DFT results

At the r2SCAN meta-GGA level, a silicon vacancy near the interface between SiO2 and Si0.75Ge0.25(001) strained to the Si lattice (distance into Si0.75Ge0.25 from interface 1: 5.0 Å, first coordination shell of 1 Ge and 3 Si) (remark: one site in one model; one charge is only metastable; a nearby site is lower; a lower state of another sort isn't counted; not converged with the cell's size; the same calculation in HSE06 missed its lab check) shows an Et − Ev (+1/0), Si0.75Ge0.25 of -0.13 eV.